Within DFT (r2SCAN), amorphous Zn47In22Ga16Sn15 oxide (remark: a learned potential made the glass) is found to have a static dielectric constant ε_0 of 15.1.
Within r2SCAN+rVV10, Te₀.₆₁Ge₀.₂₇As₀.₁₂ glass (remark: a learned potential made the glass) is found to have a dens. of 5.375 g/cm3, a Young's modulus of elasticity of 23.2 GPa, a mean coordination number of 2.70, an average bond length of 2.652 Å and a formation energy per atom (E_form) of 0.0666 eV per atom.
Within r2SCAN with HSE06's shift, Ti₀.₄₁Al₀.₄Hf₀.₁₉O₁.₈ glass (remark: a learned potential made the glass) is found to have a calculated optical band gap (Tauc) of 4.25 eV and a refractive index at 633 nm of 2.051.
Within r2SCAN with HSE06's shift, amorphous Ge28As23Se49 (remark: a learned potential made the glass; this method failed a lab check: Tauc gap, between like materials) is found to have a calculated optical band gap (Tauc) of 1.41 eV.
Within r2SCAN with HSE06's shift, Si₀.₅₆Ge₀.₃₆Ca₀.₀₈O₁.₉₂ glass (remark: a learned potential made the glass) is found to have a calculated optical band gap (Tauc) of 5.16 eV and a refractive index at 633 nm of 1.556.
Within r2SCAN+rVV10, amorphous Ge49S27Te24 (remark: a learned potential made the glass) is found to have a dens. of 4.596 g/cm3, a Young's modulus of elasticity of 30.0 GPa, a mean coordination number of 2.98, an average bond length of 2.523 Å and a formation energy per atom (E_form) of -0.0544 eV per atom.
Se₀.₅₅Ge₀.₃₁As₀.₁₄ glass was studied in r2SCAN with HSE06's shift (remark: a learned potential made the glass; this method failed a lab check: Tauc gap, between like materials), where its calculated optical band gap (Tauc) equals 1.37 eV.
Fe₀.₅₆Hf₀.₁₈Si₀.₁₆Ta₀.₁ glass was studied in DFT (r2SCAN) (remark: a learned potential made the glass), where its dens. equals 10.08 g/cm3, its mean coordination number equals 12.4, its average bond length equals 2.718 Å and its formation energy per atom (E_form) equals -0.104 eV per atom.
Within r2SCAN+rVV10, silicon-hydrogen glass (88 at.% Si and 12 at.% H, 2.144 g/cm3) (remark: a learned potential made the glass) is found to have a Young's modulus of elasticity of 93.2 GPa, a mean coordination number of 3.98, an average bond length of 2.355 Å, a formation energy per atom (E_form) of 0.244 eV per atom and a P of 0.16 GPa.
Within r2SCAN+rVV10, non-crystalline HfO$_2$–Ta$_2$O$_5$ (94.7 mol% HfO$_2$, 5.3 mol% Ta$_2$O$_5$) (remark: a learned potential made the glass) is found to have a dens. of 9.316 g/cm3, a Young's modulus of elasticity of 151 GPa, an average coordination number of the cations of 6.40, an average bond length of 2.097 Å and a formation energy per atom (E_form) of -3.65 eV per atom.
Within r2SCAN with HSE06's shift, Sn₀.₄₁In₀.₂₈Hf₀.₂₄Zn₀.₀₇O₁.₇₉ glass (remark: a learned potential made the glass) is found to have a calculated optical band gap (Tauc) of 2.94 eV and a refractive index at 633 nm of 2.061.
aluminum lanthanum oxynitride glass (Al₀.₇₇La₀.₂₃O₁.₀₁₈N₀.₃₂₁) was studied in DFT (r2SCAN) (remark: a learned potential made the glass), where its static dielectric constant ε_0 equals 13.4.
Within r2SCAN with HSE06's shift, amorphous Hf49Ti26Al18Y7 oxide (remark: a learned potential made the glass) is found to have a calculated optical band gap (Tauc) of 4.34 eV and a refractive index at 633 nm of 2.105.
Within r2SCAN+rVV10, B₀.₆Si₀.₄O₁.₇ glass (remark: a learned potential made the glass) is found to have a dens. of 2.012 g/cm3, a Young's modulus of elasticity of 32.5 GPa, an average coordination number of the cations of 3.39, an average bond length of 1.485 Å and a formation energy per atom (E_form) of -2.71 eV per atom.
Within r2SCAN with HSE06's shift, Al₀.₇₄Mg₀.₁₈Hf₀.₀₈O₁.₄₅ glass (remark: a learned potential made the glass) is found to have a calculated optical band gap (Tauc) of 5.70 eV and a refractive index at 633 nm of 1.716.
Co₀.₇₅Ga₀.₁₂Zr₀.₀₇B₀.₀₆ glass was studied in DFT (r2SCAN) (remark: a learned potential made the glass), where its dens. equals 8.395 g/cm3, its mean coordination number equals 12.2, its average bond length equals 2.541 Å and its formation energy per atom (E_form) equals -0.00911 eV per atom.